First-principles data

## ZrSi2O6 in #15, cobalt at the zirconium position
HSE06 results
remark: further charges may be stable
(1-/0) defect level above the top of the valence band: 1.34 eV
(1-/0) defect level below the bottom of the conduction band: 5.45 eV
(2-/1-) defect level above the top of the valence band: 3.44 eV
(2-/1-) defect level below the bottom of the conduction band: 3.34 eV